| compound | space group | case | theory | remark | result |
|---|---|---|---|---|---|
| ordered Cd0.75Hg0.25S0.5Te0.5 | Amm2, No. 38 | - | r²SCAN | - | a-axis lattice constant 4.420 Å; unit-cell parameter b 8.828 Å; lattice constant c 12.37 Å |
| Ba3SrO4 | Amm2 | - | AM05 | - | V/N 25.8 Å^3/atom |
| La2Cu2O5 | Pbam, No. 55 | (100) slab, 5.4 Å film | HSE03 | - | E_vac − E_F 3.74 eV |
| Co2CuAl3 | P4/mmm, No. 123 | - | GGA-PBEsol | - | near-Fermi-level density of states (DOS, window half-width ≈ 0.2 eV) 0.399 states/eV per atom |
| ordered Ba0.5Sr0.5RuO3 | Imm2, No. 44 | - | GGA-PBEsol | - | near-Fermi-level density of states (DOS, window half-width ≈ 0.4 eV) 0.566 states/eV per atom; spin polarization near the Fermi level -6.33 %; maximum local spin moment 1.145 Bohr magnetons; enthalpy of mixing ΔH_mix from the Imma end members SrRuO3 and BaRuO3 10.13 meV atom⁻¹ |
| Pd4Pt5 | I4/mmm | - | EAM (force field) | - | stiffness matrix element C44 84.49 GPa; frequency of the highest optical mode at Γ in the computed cell 194.8 cm^-1; Poisson's ratio (Hill) 0.390; speed of sound (longitudinal, polycrystalline) 4.509 km s⁻¹; speed of sound (shear waves, polycrystal) 1.916 km s⁻¹; θ_D from elastic constants 262.7 K |
| Ti6MoCu | I4/mmm, No. 139 | neutral vacancy on the molybdenum sublattice, 32-atom cell, from the pure elements | LDA | doubtful: it includes the strain energy of another functional's geometry | energy of formation 1.72 eV |
| Zn2STe | P3m1 | Sb substituting for Zn (site 1 of 8), 1 in 24 | r²SCAN | - | a-axis lattice constant 4.060 Å; lattice constant c 27.22 Å; avg. dopant–NN distance (4 neighbors) 2.960 Å; ΔV/V (per-atom volumes) 1.369 % |
| Y6IrO12 | R-3, No. 148 | neutral oxygen self-interstitial, 38-atom cell, from the pure elements | GGA-PBEsol | - | energy of formation 1.19 eV |
| BaRh3Ge2 | Imma | neutral Ge vacancy, 36-atom cell | GGA-PBEsol | - | near-Fermi-level density of states (DOS, window half-width ≈ 0.4 eV) 0.451 states/eV per atom |
| Nd2Ni2Al | Immm, No. 71 | - | HISS | - | net magnetic moment μ 1.19 Bohr magnetons per atom |
| Hf2ZrNi3Ga3 | Amm2, No. 38 | - | MS-B86bl | doubtful: it includes the strain energy of another functional's geometry | enthalpy of mixing ΔH_mix from the P-62m end members HfNiGa and ZrNiGa 0.693 meV atom⁻¹ |
| Y2ScGe2 | P4/mbm, No. 127 | (100) slab, 3.6 Å film | r2SCAN+SOC | - | near-Fermi-level density of states (DOS, window half-width ≈ 0.2 eV) 1.452 states/eV per atom |
| Tl2SeI4 | I4/mmm, No. 139 | (101) slab, 11.7 Å film | r2SCAN+SOC | - | calculated electronic band gap 1.55 eV |
| AuSb | Fm-3m, No. 225 | neutral antimony-on-gold antisite defect, 32-atom cell, Sb-rich | HSE06 | doubtful: it includes the strain energy of another functional's geometry | energy of formation 0.40 eV |
| Ca2NiCu | R3m, No. 160 | (11-20) slab, 8.1 Å film | mBEEF | - | near-Fermi-level density of states (DOS, window half-width ≈ 0.2 eV) 0.691 states/eV per atom |
| ordered Sn0.5Ge0.125Si0.375 | Amm2, No. 38 | neutral germanium-on-silicon antisite defect (next to 2 Si and 2 Sn), 32-atom cell, from the pure elements | HSE06 | doubtful: it includes the strain energy of another functional's geometry | energy of formation -0.12 eV |
| Sc2PdCu2 | P4/mbm, No. 127 | (101) slab, 12.3 Å film | GGA-PBEsol | - | surface energy σ 1.48 J/m2 |
| Pd3Cu7 | P-1, No. 2 | - | r2SCAN+rVV10 | - | near-Fermi-level density of states (DOS, window half-width ≈ 0.4 eV) 0.339 states/eV per atom |
| La3UAs4 | Pm-3m | - | r²SCAN | - | Poisson's ratio (Hill) 0.233; speed of sound (longitudinal, polycrystalline) 4.342 km s⁻¹; speed of sound (shear waves, polycrystal) 2.562 km s⁻¹; θ_D from elastic constants 275.4 K |
| CoNiAl3 | P3m1 | - | revTPSS | doubtful: it includes the strain energy of another functional's geometry | enthalpy of mixing ΔH_mix from the P-3m1 end members Co2Al3 and Ni2Al3 -3.272 meV atom⁻¹ |
| SrSiO3 | Pm-3m | Zn substituting for Si, 1 in 8 | GGA-PBEsol | doubtful | total spin moment per cell 0.196 Bohr magnetons; maximum local spin moment 0.010 Bohr magnetons |
| LaY2In3Se6 | C2/m, No. 12 | - | r²SCAN | - | V/N 29.7 Å^3/atom |
| NaBi2TaO6 | R3 | neutral Ta-on-Na antisite, 40-atom cell | r²SCAN | - | mean radial displacement of the defect's first coordination shell (positive outward) -0.324 Å; largest host-atom relaxation distance 0.918 Å |